Calculated properties

Task: estimate the r²SCANh result for NaCa3NbN4 (space group P-1).
Answer: net magnetization 0.00 μB/atom

Q: What does DFT-r2SCAN give for tetragonal KAu2Sn2 (space group P4/nmm)?
A: The net magnetization is 0.00 μB/atom.

Q: What does r²SCAN+rVV10 give for tetragonal PtSeI (space group P42/mmc)?
A: The net magnetization is 0.00 μB/atom.

Task: estimate the DFT-r2SCAN result for tetragonal NaBiF4 (sodium bismuth fluoride) (space group P4/mmm).
Answer: net magnetization 0.00 μB/atom

Q: What does r²SCAN+rVV10 give for tetragonal Ag2ZnCl4 (space group I-42m)?
A: The net magnetization is 0.00 μB/atom.

Q: What does DFT-r2SCAN give for orthorhombic RhAsO4 (space group Cmcm)?
A: The net magnetization is 0.00 μB/atom.

Q: What does DFT-r2SCAN give for monoclinic NaMg4AlP4 (space group C2/m)?
A: The net magnetization is 0.00 μB/atom.

Task: estimate the r²SCAN+rVV10 result for orthorhombic lead(II) oxide.
Answer: net magnetization 0.00 μB/atom

Q: What does DFT-r2SCAN give for orthorhombic YPt (space group Cmcm)?
A: The net magnetization is 0.00 μB/atom.

Task: estimate the DFT-r2SCAN result for CsCo2TaSe6 (space group P-31m).
Answer: net magnetization 0.00 μB/atom

Task: estimate the r²SCAN+rVV10 result for trigonal Rb2BaO2 (space group P-3m1).
Answer: net magnetization 0.00 μB/atom

Q: What does DFT-r2SCAN give for Ca2MgTl3 (space group P4/mmm)?
A: The net magnetization is 0.00 μB/atom.

Q: What does DFT-r2SCAN give for Zn2SeS3 (space group P21)?
A: The net magnetization is 0.00 μB/atom.

Task: estimate the DFT-r2SCAN result for BaY3Zn4Se2 (space group R-3m).
Answer: net magnetization 0.00 μB/atom

Q: What does DFT-r2SCAN give for Ti2TaH2 (space group I4/mmm)?
A: The net magnetization is 0.00 μB/atom.

Task: estimate the optB86b-vdW result for orthorhombic AuCl (gold(I) chloride) (space group Cmme).
Answer: net magnetization 0.00 μB/atom

Task: estimate the DFT-r2SCAN result for orthorhombic LaF3 (lanthanum fluoride) (space group Pmmn).
Answer: net magnetization 0.00 μB/atom

Task: estimate the DFT-r2SCAN result for cubic Na2RhSb (space group F-43m).
Answer: net magnetization 0.00 μB/atom

Q: What does DFT-r2SCAN give for tetragonal BiPO4 (bismuth phosphate) (space group I41/a)?
A: The net magnetization is 0.00 μB/atom.

Q: What does DFT-r2SCAN give for tetragonal CaOsSi3 (space group I4mm)?
A: The net magnetization is 0.00 μB/atom.

Q: What does DFT-r2SCAN give for monoclinic RuPd6Pt9P2 (space group C2/m) (remark: the magnetic order is undecided)?
A: The net magnetization is 0.13 μB/atom.

Q: What does DFT-r2SCAN give for cubic HoIn (space group Pm-3m) (remark: 4f moments left out)?
A: The net magnetization is 0.00 μB/atom.

Q: What does r²SCAN+rVV10 give for CdCl2-type manganese(II) chloride?
A: The net magnetization is 0.00 μB/atom.

Q: What does DFT-r2SCAN give for rhombohedral ErTa4C5 (space group R-3m) (remark: 4f moments left out)?
A: The net magnetization is 0.00 μB/atom.